Simulation summary

Nb4NiGa (P4/mcc), neutral Ga monovacancy, supercell size: 24 atoms, reference: pure elements by r2SCAN+rVV10 → formation energy 3.36 eV
In5Sn (R32) by GGA-PBEsol → bulk modulus 45 GPa
Zr2Ni2In (Cmmm), (100) surface, 7.8 Å film by GGA-PBEsol → work function 3.98 eV
Rb2Tl3AgO2S (Pmm2) by LAK (remark: doubtful: the gap is so narrow that the bands may be inverted) → mean electron effective mass 0.55 m_e
SrPtCuAs2 (100) (P4/nmm), 6.5 Å thick by r2SCAN+SOC → density of states within about 0.2 eV of the Fermi level 0.514 states/eV per atom
MgZn2S2Te (100) (Imm2), 8.0 Å thick by r2SCAN+D4 → ionization energy 5.46 eV
Fe3Ga (I4/mmm) by PET-OMat-S (machine-learned potential) → elastic constant C11 228.5 GPa, elastic constant C12 -20.27 GPa, elastic constant C13 103.8 GPa, elastic constant C33 106.0 GPa, elastic constant C44 123.5 GPa
HfVSe3Te (Cm) by HSE06+D3(BJ) (remark: doubtful: it includes the strain energy of another functional's geometry) → formation energy -1.01 eV/atom
Ni9Sn2Sb (I4/mmm), neutral Ni monovacancy (site 2 of 4), supercell size: 48 atoms, reference: pure elements by PET-OMat-S (machine-learned potential) → formation energy 0.56 eV
Ti7Al (Fm-3m) by optPBE-vdW → density of states within about 0.4 eV of the Fermi level 1.525 states/eV per atom
Eu2OI2 (Ibam), F substituting for O, 1 in 6 by SOGGA (remark: doubtful: it includes the strain energy of another functional's geometry) → substitution energy 0.38 eV
RhNi3Al4 (P4/mmm), Co incorporated on the Ni sublattice (site 1 of 2), substituted fraction x = 1/12 by GGA-PBEsol → density of states within about 0.4 eV of the Fermi level 0.486 states/eV per atom
Cu6Zn5Ge (P2/m) by r²SCAN → lattice constant a 4.454 Å, lattice constant b 5.344 Å, lattice constant c 6.591 Å
Nb2TiVS5O3 (Cm) by r²SCAN → density of states within about 0.4 eV of the Fermi level 0.278 states/eV per atom, spin polarisation near the Fermi level 49.46 %, largest spin moment on one atom 1.524 μB
Mg3ZnGa4 (Immm), (100) surface, 7.5 Å film by r2SCAN+SOC (remark: doubtful) → density of states within about 0.2 eV of the Fermi level 0.348 states/eV per atom
Sc3RuRh2Ga3 (P-62m) by rMS-RPBEl → density of states within about 0.4 eV of the Fermi level 0.688 states/eV per atom